ilmenite sodium metaniobate; r2SCAN+rVV10; highest principal lattice thermal conductivity (LTC) at 300 K from an r2SCAN phonon BTE calculation: 6.75 W/mK